α-Al<sub>2</sub>O<sub>3</sub> (space group R-3c, #167), N–Zn complex (NO–ZnAl), charge +1, spin 1/2, about C1 symmetry, nucleus: Al with 5 O at 1.86 to 1.96 Å and 1 N at 2.03 Å, 2.03 Å from the atom with the most spin
functional: PBEsol on HSE06 geometries
remark: this charge is never the stable one; the isotropic part lacks core polarization
isotropic component of the aluminum-27 hyperfine interaction: -18.0 MHz
b(²⁷Al) = (A<sub>∥</sub> − A<sub>iso</sub>)/2: 0.60 MHz

wurtzite AlN (space group P63mc), C on N's site next to Ca on Al's site, charge +1, spin 1/2, about Cs symmetry, nucleus: Al with 3 N at 1.87 Å and 1 C at 1.97 Å, 3.3 Å from the atom with the most spin
functional: DFT-HSE06
remark: this charge is never the stable one; the isotropic part lacks core polarization
isotropic component of the aluminum-27 hyperfine interaction: 5.89 MHz
b(²⁷Al) = (A<sub>∥</sub> − A<sub>iso</sub>)/2: -1.30 MHz